DFT results

formula & space group & system & theory & result \\
\hline
HfZrS2Se2 & Cm & - & rVV10 & average distance from the Zr site to its 6 nearest neighbors 2.656 angstrom \\
Au3AsSe4 & P-43m & - & BEEF-vdW & V/N 27.4 Å3/atom \\
Ba2SO & Pmma & P2/m configuration, 50% heteroatomic pairs & HSE06 & computed E_g 2.29 eV \\
Ba2LaRuO6 & R-3 & - & mBJ & net spin moment 0.30 μB/atom \\